DFT results

Dy2Fe3Si5 [P4/mnc]
functional: r²SCAN
NN Fe–Si separation: 2.30 Å
NN Dy–Si separation: 2.74 Å

Na2Cu2Si4O11·2H2O [P-1]
functional: r2SCAN+U
NN H–O separation: 0.96 Å
NN Si–O separation: 1.59 Å
NN Cu–O separation: 1.93 Å
NN Na–O separation: 2.32 Å

Na4GaBr5 [C2/m]
functional: r2SCAN+rVV10
NN Na–Br separation: 2.94 Å
NN Ga–Br separation: 3.07 Å

C15H15ClN4O4 [P-1]
functional: r2SCAN+rVV10
NN H–O separation: 1.00 Å
NN C–H separation: 1.08 Å
NN O–N separation: 1.23 Å
NN C–O separation: 1.24 Å
nearest-neighbour spacing d(N–N): 1.27 Å
NN C–N separation: 1.33 Å

double perovskite Ba2CoMoO6
functional: r2SCAN+U
NN Mo–O separation: 1.93 Å
NN Co–O separation: 2.13 Å
NN Ba–O separation: 2.87 Å

Cu5ScS4 [Immm]
functional: r²SCAN
NN Cu–S separation: 2.28 Å
NN Sc–S separation: 2.62 Å

CsCmPo2 [R-3m]
functional: r2SCAN+rVV10
shortest Cm–Po bond length: 3.23 Å
NN Cs–Po separation: 3.85 Å

WPt12Cu3 [P4/mmm]
functional: r²SCAN
NN Pt–Cu separation: 2.71 Å
nearest-neighbour spacing d(Pt–Pt): 2.73 Å
NN W–Pt separation: 2.74 Å

K3PaU2Te6 [C2/m]
functional: r2SCAN+rVV10
NN Pa–Te separation: 3.14 Å
NN U–Te separation: 3.17 Å
NN K–Te separation: 3.46 Å

ScRhSb [Pnma]
functional: r²SCAN
NN Rh–Sb separation: 2.59 Å
NN Sc–Rh separation: 3.02 Å

Ta4ZnSiC2 [P-6m2]
functional: r²SCAN
NN Ta–C separation: 2.17 Å
NN Ta–Si separation: 2.62 Å
NN Ta–Zn separation: 2.83 Å

Sn3SbTe4 [I4/mmm]
functional: r2SCAN+rVV10
NN Sb–Te separation: 3.12 Å
NN Sn–Te separation: 3.14 Å

YRuSi [Pnma]
functional: r²SCAN
NN Ru–Si separation: 2.44 Å
NN Y–Ru separation: 2.93 Å

V3AlN [Cmcm]
functional: r²SCAN
NN V–N separation: 1.97 Å
NN V–Al separation: 2.58 Å

C7H5ClO2Ru [P21/c]
functional: r2SCAN+rVV10
NN H–C separation: 1.08 Å
NN C–O separation: 1.15 Å
NN Ru–C separation: 1.87 Å
NN Ru–Cl separation: 2.42 Å

Y4AuGe8 [Pmm2]
functional: r²SCAN
NN Au–Ge separation: 2.50 Å
nearest-neighbour spacing d(Ge–Ge): 2.50 Å
NN Y–Ge separation: 2.95 Å

Mg3ZrNi4 [P4/mmm]
functional: r²SCAN
NN Mg–Ni separation: 2.64 Å
NN Zr–Ni separation: 2.67 Å

PaTcO5 [C2/c]
functional: r²SCAN
NN Tc–O separation: 1.91 Å
NN Pa–O separation: 2.06 Å

SiO2 [Imma]
functional: r²SCAN
NN Si–O separation: 1.59 Å

RbK4Np3O12 [Im-3m]
functional: r²SCAN
NN Np–O separation: 1.83 Å
NN Rb–O separation: 2.55 Å
NN K–O separation: 3.10 Å

NiRuAl2 [Fm-3m]
functional: r²SCAN
NN Ni–Al separation: 2.53 Å
NN Ru–Al separation: 2.53 Å

LaRhSi2 [Cmcm]
functional: r²SCAN
NN Rh–Si separation: 2.38 Å
NN La–Si separation: 3.22 Å

CsLaI4 [Cmc21]
functional: r2SCAN+rVV10
NN La–I separation: 3.04 Å
NN Cs–I separation: 3.85 Å

V4Cr3Fe [P4/mmm]
functional: r²SCAN
NN V–Cr separation: 2.54 Å
NN V–Fe separation: 2.54 Å

Li6ZnBr8 [Fm-3m]
functional: r²SCAN
NN Zn–Br separation: 2.63 Å
NN Li–Br separation: 2.73 Å

Y4ScPd5 [P4/mmm]
functional: r²SCAN
NN Sc–Pd separation: 2.88 Å
NN Y–Pd separation: 3.01 Å

BaAuVTe3 [P21/m]
functional: r2SCAN+rVV10
NN Au–Te separation: 2.70 Å
NN V–Te separation: 2.77 Å
NN Ba–Au separation: 3.41 Å

Tl2HgNpI6 [R3]
functional: r2SCAN+U
NN Np–I separation: 3.00 Å
NN Tl–I separation: 3.50 Å
NN Tl–Hg separation: 3.63 Å

RhPdAuSn [F-43m]
functional: r²SCAN
NN Pd–Au separation: 2.77 Å
NN Rh–Sn separation: 2.77 Å

ScTaB4 [Immm]
functional: r²SCAN
nearest-neighbour spacing d(B–B): 1.77 Å
NN Sc–B separation: 2.45 Å
NN Ta–B separation: 2.46 Å

Sn2SbSe6 [C2/m]
functional: r2SCAN+rVV10
NN Sn–Se separation: 2.71 Å
NN Sb–Se separation: 2.76 Å

Na3CePu2S6 [C2/m]
functional: r²SCAN
NN Pu–S separation: 2.81 Å
NN Ce–S separation: 2.85 Å
NN Na–S separation: 2.93 Å